Relaxed structures from a DFT study of these cases:
- an O vacancy with added H near the interface of HfO2 on Si(001)
- an O vacancy near the interface of HfO2 on Si(001)

They can include metastable forms and reference structures, such as a clean host or a free molecule. Learned potentials proposed many of the starting structures, and made any amorphous part.

A periodic cell (H5Hf39O89Si104, charge +1), relaxed in r2SCAN:
237
Lattice="10.8885 0 0 0 10.8885 0 -0.3885 -0.5417 31.6355" pbc="T T T"
O 1.33 9.36 0.139
O 1.249 4.206 0.202
Si 7.648 8.369 0.374
Si 0.152 10.48 0.401
Si 5.36 10.689 0.417
Si 2.39 3.058 0.571
Si 10.873 5.189 0.621
Si 7.443 3.177 0.719
Si 5.837 4.986 0.716
Si 2.385 8.223 0.67
Si 1.214 1.311 1.692
Si 9.325 9.471 1.69
Si 6.537 1.327 1.822
Si 9.32 4.014 1.903
Si 3.978 4.107 1.916
Si 1.134 6.747 1.949
Si 6.706 6.794 1.899
Si 3.927 9.491 1.869
Si 8.014 -0.022 3.102
Si 2.556 0.014 3.169
Si 10.719 2.6 3.156
Si 5.286 8.122 3.225
Si 10.632 8.149 3.195
Si 5.227 2.658 3.267
Si 2.585 5.445 3.257
Si 8.07 5.463 3.282
Si 9.35 1.295 4.544
Si 1.196 4.016 4.526
Si 1.163 9.519 4.514
Si 6.669 9.514 4.523
Si 3.883 1.316 4.617
Si 6.64 4.058 4.561
Si 3.913 6.801 4.615
Si 9.392 6.799 4.649
Si 5.296 -0.042 5.914
Si 10.705 -0.042 5.92
Si 2.532 2.693 5.946
Si 8.007 2.685 5.906
Si 5.276 5.411 5.94
Si 10.766 5.397 5.928
Si 2.524 8.166 5.916
Si 7.993 8.164 5.938
Si 1.169 1.328 7.284
Si 6.645 1.327 7.288
Si 9.375 4.048 7.264
Si 3.91 4.051 7.307
Si 1.211 6.772 7.305
Si 6.639 6.791 7.282
Si 3.916 9.499 7.269
Si 9.358 9.498 7.312
Si 2.557 -0.025 8.616
Si 10.719 2.698 8.644
Si 8.02 5.425 8.609
Si 5.262 8.132 8.638
Si 7.997 -0.03 8.672
Si 5.282 2.684 8.657
Si 2.567 5.417 8.683
Si 10.718 8.126 8.661
Si 3.892 1.319 10.007
Si 9.37 1.348 10.012
Si 1.188 4.042 10.031
Si 6.666 4.08 9.975
Si 3.944 6.774 10.036
Si 9.361 6.752 10.021
Si 1.221 9.499 9.988
Si 6.608 9.487 10.016
Si -0.122 -0.009 11.337
Si 8.025 2.747 11.345
Si 5.234 -0.04 11.377
Si 2.549 2.674 11.394
Si 5.314 5.395 11.378
Si 10.73 5.407 11.403
Si 2.573 8.149 11.366
Si 7.952 8.086 11.358
Si 6.587 1.424 12.626
Si 9.362 9.493 12.584
Si 3.944 4.029 12.726
Si 1.251 6.767 12.725
Si 1.202 1.322 12.796
Si 9.375 4.056 12.794
Si 6.633 6.727 12.807
Si 3.892 9.483 12.791
Si 7.997 0.045 13.81
Si 10.7 8.148 13.954
Si 5.275 2.688 14.136
Si 2.654 5.409 14.1
Si 5.231 8.083 14.145
Si 2.552 -0.032 14.195
Si -0.117 2.724 14.175
Si 8.007 5.367 14.204
Si 6.696 9.593 15.157
Si 9.248 1.317 15.308
Si 9.484 6.763 15.406
Si 1.131 9.417 15.431
Si 1.323 4.087 15.529
Si 3.967 1.297 15.578
Si 6.606 4.014 15.601
Si 3.932 6.722 15.642
Si 8.137 8.342 16.428
Si 10.341 10.6 16.561
Si 0.35 5.868 16.718
Si 1.995 7.62 16.665
Si 5.566 -0.018 16.756
Si 7.689 2.288 16.793
Si 2.926 2.962 16.91
Si 5.156 5.194 17.094
O 9.197 9.482 17.215
O 6.642 1.105 17.349
O 7.005 7.642 17.326
O 4.05 4.013 17.592
O 10.603 0.429 18.029
H 8.384 2.841 17.983
O 5.019 9.883 17.979
H 2.171 8.055 18.07
O -0.014 5.427 18.233
O 2.377 2.346 18.332
O 5.758 5.746 18.523
Hf 5.971 8.013 18.993
Hf 9.236 10.233 19.315
O 7.709 8.997 19.406
Hf 0.993 1.399 19.458
O 3.909 7.889 19.591
O 1.678 10.301 19.564
Hf 3.683 10.009 19.715
O 10.6 2.858 19.814
O 8.105 0.909 19.882
O 4.318 1.07 19.935
O 8.581 6.164 19.851
Hf 10.125 4.877 19.97
O 5.952 3.005 20.073
Hf 3.912 3.166 20.204
Hf 6.829 4.968 20.387
O 10.099 8.758 20.364
O 2.479 4.583 20.478
O 8.503 3.787 20.636
O 5.491 9.744 20.638
O 6.495 7.127 20.701
O 10.497 0.391 20.784
Hf 6.255 0.911 20.76
O 4.815 5.045 21.043
O 2.064 1.974 21.101
Hf 3.36 6.64 21.146
Hf 8.341 7.849 21.149
Hf 9.236 2.024 21.384
O 0.353 5.317 21.548
Hf 0.877 9.613 21.496
O 1.553 7.671 21.617
O 2.977 10.083 21.654
O 7.625 9.927 21.895
O 7.339 1.947 22.159
O 3.92 2.917 22.312
Hf 1.672 3.841 22.261
O 4.449 7.673 22.337
O 6.923 5.048 22.447
O 9.165 6.413 22.425
O 5.237 0.533 22.645
O -0.194 2.873 22.587
Hf 5.692 9.162 22.747
Hf 3.137 0.904 22.756
O 10.272 8.804 22.949
O 3.097 5.412 22.998
Hf 0.183 6.8 23.009
O 1.136 -0.137 23.236
Hf 5.088 4.539 23.166
O 7.398 7.982 23.226
O 9.281 0.788 23.367
Hf 8.648 9.796 23.698
Hf 6.774 1.51 24.049
Hf 7.855 6.05 23.997
Hf 0.258 1.546 24.091
O 0.905 5.082 24.062
O 6.124 3.31 24.299
O 1.706 7.737 24.395
O 6.655 10.363 24.435
O 3.302 -0.168 24.524
O 5.616 5.964 24.55
H 2.807 3.341 24.823
O 9.944 6.677 24.836
O 4.928 8.613 24.754
Hf 2.654 6.036 24.961
O 3.49 3.935 25.245
O 8.558 4.453 25.174
Hf 1.676 9.616 25.301
O 0.442 2.922 25.548
O 5.167 1.397 25.584
O 8.004 1.524 25.728
O 8.85 9.636 25.695
O 0.733 0.436 25.8
Hf 10.529 4.825 25.765
O 7.63 7.067 25.812
Hf 4.827 10.314 25.86
Hf 5.659 7.284 26.095
O 1.409 5.706 26.542
O 3.676 6.798 26.535
Hf 9.405 7.798 26.554
O 0.347 8.736 26.725
Hf 4.362 2.738 26.81
Hf 7.743 3.301 26.751
O 3.091 9.537 26.788
O 5.826 4.121 26.901
O 6.222 9.243 27.05
Hf 8.004 -0.115 27.281
O 9.74 3.377 27.271
Hf 0.445 1.837 27.385
O 9.857 6.001 27.477
O 2.437 2.686 27.552
O 4.455 0.526 27.925
O 9.802 0.499 27.87
O 7.046 1.709 27.964
Hf 2.305 6.66 28.15
O 6.106 6.743 28.099
O 8.882 8.9 28.205
O 1.411 0.233 28.551
O 7.794 4.333 28.678
Hf -0.078 9.729 28.707
O 3.601 5.252 28.755
Hf 3.136 9.976 28.802
O 4.794 2.955 28.91
Hf 5.82 4.906 28.885
Hf 9.95 4.631 28.995
O 1.666 8.498 28.99
O 0.379 2.995 29.132
O 6.953 -0.428 29.191
O 1.094 5.41 29.185
O 4.41 8.503 29.21
Hf 6.394 8.485 29.181
Hf 2.318 3.671 29.318
Hf 5.7 1.165 29.367
O 7.512 7.354 30.478
O 10.193 10.249 30.52
O 4.43 -0.046 30.63
O 2.733 2.358 30.759
O 5.411 4.937 30.806
H 7.248 2.297 30.859
O 9.728 5.103 30.904
H 2.646 7.007 31.142
O 6.092 9.004 31.549

A periodic cell (H5Hf39O89Si104, charge +3), relaxed in HSE06:
237
Lattice="10.8885 0 0 0 10.8885 0 -0.3885 -0.5417 31.6355" pbc="T T T"
O 1.315 4.215 0.127
O 1.337 9.363 0.144
Si 7.65 8.345 0.385
Si 0.154 10.471 0.429
Si 5.372 10.661 0.427
Si 2.404 3.028 0.589
Si 0.022 5.159 0.606
Si 7.453 3.162 0.743
Si 5.851 4.969 0.73
Si 2.383 8.219 0.684
Si 1.21 1.304 1.715
Si 9.326 9.451 1.7
Si 6.544 1.305 1.828
Si 9.352 3.994 1.9
Si 3.987 4.092 1.92
Si 1.139 6.728 1.947
Si 6.711 6.78 1.91
Si 3.932 9.477 1.88
Si 8.019 -0.041 3.109
Si 2.566 0.007 3.177
Si 10.724 2.586 3.178
Si 5.291 8.108 3.234
Si 10.635 8.128 3.196
Si 5.234 2.64 3.267
Si 2.592 5.43 3.258
Si 8.091 5.449 3.273
Si 1.204 4.008 4.532
Si 6.653 4.045 4.549
Si 1.168 9.505 4.508
Si 6.673 9.502 4.528
Si 3.889 1.308 4.624
Si 9.351 1.279 4.552
Si 3.917 6.787 4.617
Si 9.397 6.785 4.654
Si 5.302 -0.051 5.915
Si 10.711 -0.058 5.917
Si 2.539 2.685 5.948
Si 8.009 2.675 5.904
Si 5.287 5.397 5.931
Si 10.773 5.388 5.928
Si 2.527 8.156 5.912
Si 7.998 8.153 5.937
Si 1.172 1.318 7.278
Si 6.647 1.321 7.285
Si 3.918 4.044 7.303
Si 9.377 4.04 7.258
Si 1.215 6.765 7.302
Si 6.642 6.78 7.275
Si 3.918 9.491 7.263
Si 9.363 9.488 7.309
Si 2.56 -0.033 8.607
Si 10.721 2.692 8.633
Si 8.024 5.418 8.6
Si 5.264 8.125 8.626
Si 8.001 -0.035 8.662
Si 5.286 2.677 8.652
Si 2.572 5.412 8.673
Si 10.723 8.119 8.656
Si 3.893 1.313 9.996
Si 9.371 1.346 10
Si 1.189 4.038 10.016
Si 6.669 4.077 9.965
Si 9.363 6.746 10.01
Si 3.946 6.772 10.024
Si 1.223 9.495 9.979
Si 6.608 9.483 10.001
Si -0.121 -0.008 11.32
Si 8.029 2.747 11.333
Si 7.952 8.083 11.338
Si 5.235 -0.045 11.363
Si 2.548 2.672 11.375
Si 5.315 5.394 11.362
Si 10.733 5.403 11.39
Si 2.577 8.147 11.354
Si 6.585 1.425 12.607
Si 9.357 9.495 12.557
Si 3.94 4.03 12.703
Si 1.254 6.766 12.708
Si 1.201 1.325 12.777
Si 9.379 4.054 12.782
Si 6.632 6.728 12.787
Si 3.895 9.482 12.78
Si 7.996 0.047 13.784
Si 10.699 8.157 13.92
Si 5.27 2.696 14.109
Si 2.656 5.406 14.082
Si 5.234 8.079 14.131
Si 2.549 -0.027 14.171
Si -0.112 2.722 14.161
Si 8.003 5.371 14.179
Si 6.695 9.601 15.137
Si 9.245 1.317 15.285
Si 9.483 6.774 15.365
Si 1.127 9.422 15.399
Si 1.325 4.092 15.518
Si 3.964 1.309 15.553
Si 6.598 4.018 15.575
Si 3.931 6.715 15.626
Si 8.147 8.354 16.395
Si 10.339 10.603 16.536
Si 1.991 7.626 16.628
Si 5.566 0.006 16.723
Si 0.344 5.887 16.671
Si 7.681 2.294 16.754
Si 2.939 2.975 16.896
Si 5.159 5.188 17.085
O 9.202 9.49 17.216
O 6.634 1.121 17.342
O 7.018 7.651 17.305
O 4.066 4.001 17.65
H 8.37 2.851 17.949
O 10.605 0.436 18.02
H 2.154 8.066 18.035
O 5.011 9.927 17.98
O -0.049 5.47 18.197
O 2.41 2.371 18.355
O 5.764 5.747 18.523
Hf 5.965 8.031 18.929
Hf 9.224 10.252 19.29
Hf 0.967 1.433 19.425
O 7.704 9.004 19.383
O 3.904 7.926 19.566
O 1.685 10.37 19.598
Hf 3.687 10.008 19.679
O 10.581 2.916 19.829
O 8.534 6.181 19.846
O 8.096 0.931 19.884
Hf 10.093 4.933 19.91
O 4.247 1.094 20.056
O 5.888 3.007 20.107
Hf 3.843 3.184 20.093
O 2.45 4.639 20.422
Hf 6.772 5.007 20.388
O 10.078 8.825 20.429
O 5.487 9.788 20.623
O 10.471 0.445 20.748
Hf 6.234 0.958 20.742
O 8.473 3.841 20.654
O 6.45 7.152 20.666
O 4.774 5.033 21.036
O 2.041 2.071 21.067
Hf 3.347 6.681 21.121
Hf 8.294 7.863 21.095
Hf 9.213 2.075 21.32
O 0.331 5.373 21.502
Hf 0.846 9.703 21.505
O 1.552 7.742 21.603
O 2.988 10.05 21.66
O 7.653 9.834 21.891
O 7.337 1.95 22.142
Hf 1.618 3.96 22.148
O 4.458 7.659 22.317
O 3.726 2.961 22.432
O 9.275 6.568 22.41
O 6.866 5.177 22.505
O 5.251 0.522 22.628
O -0.138 2.799 22.644
Hf 3.219 0.843 22.662
Hf 5.698 9.135 22.72
O 2.994 5.45 22.911
O 1.164 0.315 23.028
Hf 0.303 6.875 23.047
Hf 5.002 4.551 23.147
O 10.47 8.961 23.121
O 7.382 7.929 23.244
O 9.113 0.737 23.415
Hf 8.596 9.676 23.735
Hf 8.055 6.012 23.942
O 0.911 5.077 24.034
Hf -0.057 1.421 24.145
Hf 6.8 1.508 24.06
O 6.059 3.307 24.221
O 1.771 7.704 24.44
O 6.661 10.357 24.388
O 3.217 -0.117 24.502
O 4.925 5.885 24.682
O 4.922 8.628 24.729
O 9.965 6.67 24.843
Hf 2.783 5.974 25
O 8.638 4.378 25.1
H 2.386 3.415 25.422
O 3.285 3.8 25.38
Hf 1.654 9.496 25.449
O 0.585 2.843 25.481
O 5.225 1.373 25.601
O 0.598 0.309 25.729
O 8.062 1.526 25.706
O 7.536 6.901 25.717
O 8.779 9.538 25.717
Hf -0.283 4.781 25.76
Hf 4.801 10.311 25.839
Hf 5.576 7.265 26.11
O 1.45 5.638 26.557
O 3.598 6.929 26.637
Hf 9.328 7.712 26.589
Hf 7.773 3.281 26.77
O 0.292 8.63 26.756
O 3.088 9.583 26.816
Hf 4.372 2.674 26.874
O 5.84 4.059 26.889
O 6.173 9.201 27.02
O 9.808 3.333 27.204
Hf 7.999 -0.158 27.311
Hf 0.477 1.766 27.417
O 9.836 5.931 27.449
O 2.433 2.612 27.639
O 9.805 0.434 27.871
O 4.469 0.524 27.945
O 7.086 1.668 27.955
O 6.094 6.712 28.083
Hf 2.288 6.613 28.206
O 8.857 8.843 28.218
O 1.391 0.175 28.518
O 7.812 4.287 28.648
O 3.575 5.173 28.777
Hf -0.096 9.675 28.756
O 4.868 2.915 28.927
Hf 5.812 4.865 28.899
Hf 3.159 9.97 28.87
Hf 9.942 4.57 29.002
O 1.672 8.484 28.994
O 0.334 2.912 29.134
O 6.957 -0.475 29.164
O 1.044 5.352 29.193
Hf 6.38 8.442 29.208
O 4.395 8.476 29.207
Hf 5.745 1.138 29.403
Hf 2.251 3.627 29.399
O 7.499 7.321 30.483
O 10.196 10.236 30.538
O 4.446 -0.085 30.614
O 2.737 2.277 30.771
O 5.449 4.906 30.807
H 7.232 2.279 30.867
O 9.733 5.047 30.893
H 2.635 7.012 31.143
O 6.096 8.98 31.527

A periodic cell (H5Hf39O89Si104, charge +2, net moment 1 μB), relaxed in HSE06:
237
Lattice="10.8885 0 0 0 10.8885 0 -0.3885 -0.5417 31.6355" pbc="T T T"
O 1.296 4.217 0.157
O 1.347 9.368 0.154
Si 7.652 8.362 0.382
Si 0.157 10.472 0.412
Si 5.377 10.68 0.428
Si 2.399 3.04 0.59
Si 0.008 5.169 0.609
Si 7.455 3.17 0.748
Si 5.852 4.976 0.728
Si 2.392 8.224 0.688
Si 1.21 1.307 1.707
Si 9.332 9.46 1.698
Si 6.548 1.316 1.837
Si 9.347 4.004 1.909
Si 3.989 4.098 1.921
Si 1.14 6.735 1.947
Si 6.715 6.789 1.906
Si 3.939 9.488 1.879
Si 8.026 -0.032 3.11
Si 2.567 0.013 3.174
Si 10.727 2.592 3.174
Si 5.296 8.116 3.233
Si 10.64 8.137 3.196
Si 5.236 2.65 3.272
Si 2.594 5.437 3.257
Si 8.089 5.459 3.277
Si 1.209 4.011 4.53
Si 1.173 9.511 4.509
Si 6.68 9.508 4.527
Si 3.892 1.312 4.623
Si 9.357 1.286 4.552
Si 6.655 4.054 4.554
Si 3.921 6.794 4.615
Si 9.402 6.793 4.654
Si 10.717 -0.052 5.918
Si 5.307 -0.047 5.913
Si 2.544 2.69 5.948
Si 8.015 2.681 5.904
Si 5.289 5.404 5.933
Si 10.778 5.393 5.927
Si 2.533 8.161 5.912
Si 8.004 8.159 5.938
Si 1.179 1.322 7.279
Si 6.654 1.324 7.284
Si 3.924 4.048 7.303
Si 9.384 4.043 7.258
Si 1.222 6.768 7.301
Si 6.649 6.785 7.276
Si 3.926 9.494 7.263
Si 9.37 9.493 7.309
Si 2.568 -0.03 8.607
Si 10.728 2.694 8.634
Si 8.031 5.421 8.6
Si 5.272 8.128 8.627
Si 8.008 -0.032 8.663
Si 5.293 2.68 8.651
Si 2.58 5.415 8.674
Si 10.73 8.122 8.655
Si 3.903 1.315 9.995
Si 9.38 1.346 10.002
Si 1.198 4.039 10.017
Si 6.678 4.078 9.964
Si 9.371 6.747 10.009
Si 3.955 6.773 10.025
Si 1.232 9.496 9.977
Si 6.617 9.485 10.002
Si -0.11 -0.009 11.322
Si 8.038 2.748 11.332
Si 7.962 8.084 11.339
Si 5.245 -0.043 11.363
Si 2.559 2.671 11.376
Si 5.324 5.393 11.363
Si 10.743 5.404 11.388
Si 2.585 8.148 11.352
Si 6.597 1.425 12.606
Si 9.371 9.491 12.56
Si 3.951 4.028 12.705
Si 1.264 6.765 12.708
Si 1.214 1.323 12.778
Si 9.39 4.055 12.78
Si 6.644 6.727 12.787
Si 3.904 9.482 12.778
Si 8.009 0.045 13.781
Si 10.711 8.15 13.927
Si 5.282 2.691 14.11
Si 2.666 5.406 14.081
Si 5.243 8.078 14.126
Si 2.562 -0.031 14.175
Si -0.099 2.725 14.158
Si 8.019 5.371 14.18
Si 6.707 9.596 15.129
Si 9.261 1.316 15.277
Si 9.499 6.767 15.377
Si 1.14 9.415 15.402
Si 1.337 4.091 15.516
Si 3.978 1.304 15.555
Si 6.615 4.017 15.57
Si 3.945 6.714 15.621
Si 8.156 8.352 16.395
Si 10.352 10.601 16.534
Si 2.004 7.616 16.631
Si 5.582 -0.006 16.722
Si 7.699 2.291 16.747
Si 0.355 5.873 16.694
Si 2.948 2.971 16.895
Si 5.177 5.189 17.078
O 9.208 9.494 17.2
O 6.656 1.114 17.319
O 7.027 7.654 17.3
O 4.079 4.005 17.604
H 8.388 2.843 17.943
O 10.615 0.435 18.008
H 2.185 8.057 18.034
O 5.04 9.906 17.965
O -0.026 5.448 18.215
O 2.403 2.366 18.333
O 5.787 5.743 18.509
Hf 5.99 8.027 18.946
Hf 9.236 10.256 19.286
Hf 0.988 1.423 19.428
O 7.725 9.002 19.385
O 3.93 7.918 19.564
O 1.702 10.345 19.557
Hf 3.709 10.02 19.684
O 10.589 2.889 19.811
O 8.571 6.17 19.84
O 8.105 0.926 19.884
Hf 10.127 4.907 19.95
O 4.314 1.093 19.955
O 5.947 3.018 20.111
Hf 3.903 3.176 20.144
O 2.484 4.597 20.434
Hf 6.82 5.004 20.391
O 10.102 8.799 20.368
O 5.51 9.78 20.625
O 10.493 0.421 20.742
O 8.505 3.832 20.689
O 6.498 7.149 20.671
Hf 6.254 0.944 20.753
O 4.812 5.058 21.019
O 2.06 2.001 21.084
Hf 3.371 6.664 21.113
Hf 8.345 7.864 21.111
Hf 9.238 2.049 21.356
O 0.389 5.34 21.519
Hf 0.876 9.649 21.461
O 1.575 7.709 21.591
O 3.005 10.075 21.63
O 7.667 9.872 21.883
O 7.358 1.927 22.174
Hf 1.672 3.893 22.199
O 3.854 2.956 22.315
O 4.477 7.659 22.311
O 9.278 6.476 22.38
O 6.878 5.17 22.508
O 5.229 0.54 22.629
O -0.16 2.849 22.593
Hf 3.165 0.871 22.702
Hf 5.722 9.14 22.719
O 3.028 5.428 22.921
Hf 0.302 6.835 23.024
O 10.375 8.855 23.013
O 1.159 0.029 23.093
Hf 5.022 4.568 23.133
O 7.426 7.941 23.216
O 9.282 0.766 23.388
Hf 8.648 9.762 23.699
Hf 8.06 6.026 23.932
Hf 0.168 1.486 24.081
Hf 6.733 1.529 24.06
O 0.933 5.072 24.054
O 6.052 3.342 24.259
O 1.764 7.711 24.415
O 6.669 10.37 24.374
O 3.246 -0.157 24.511
O 4.938 5.899 24.681
O 4.949 8.624 24.729
O 9.97 6.665 24.827
Hf 2.784 5.99 24.991
O 8.628 4.394 25.113
H 2.401 3.417 25.357
O 3.291 3.825 25.377
Hf 1.666 9.543 25.374
O 0.567 2.882 25.535
O 5.168 1.381 25.587
O 0.649 0.36 25.747
O 7.99 1.523 25.699
O 7.545 6.922 25.712
O 8.791 9.56 25.691
Hf -0.29 4.794 25.763
Hf 4.804 10.305 25.839
Hf 5.585 7.259 26.101
O 1.446 5.662 26.556
O 3.605 6.935 26.636
Hf 9.341 7.74 26.554
Hf 7.759 3.292 26.749
O 0.295 8.665 26.73
O 3.078 9.585 26.799
Hf 4.353 2.695 26.861
O 5.825 4.076 26.894
O 6.186 9.209 27.024
O 9.775 3.344 27.223
Hf 7.993 -0.145 27.282
Hf 0.458 1.785 27.402
O 9.84 5.955 27.448
O 2.43 2.62 27.638
O 9.798 0.445 27.853
O 4.468 0.524 27.938
O 7.086 1.683 27.958
O 6.09 6.72 28.085
Hf 2.277 6.622 28.187
O 8.855 8.851 28.196
O 1.387 0.189 28.529
O 7.797 4.307 28.649
Hf -0.095 9.683 28.717
O 3.568 5.186 28.773
Hf 3.147 9.975 28.837
O 4.856 2.923 28.926
Hf 5.806 4.873 28.892
Hf 9.929 4.589 28.993
O 1.669 8.487 28.982
O 0.329 2.936 29.133
O 6.963 -0.462 29.159
O 1.04 5.365 29.198
O 4.412 8.511 29.22
Hf 6.391 8.457 29.186
Hf 5.739 1.144 29.383
Hf 2.247 3.64 29.384
O 7.504 7.342 30.484
O 10.199 10.217 30.522
O 4.456 -0.054 30.631
O 2.729 2.303 30.774
O 5.44 4.912 30.809
H 7.251 2.283 30.882
O 9.722 5.053 30.898
H 2.647 7.017 31.15
O 6.106 9.001 31.546
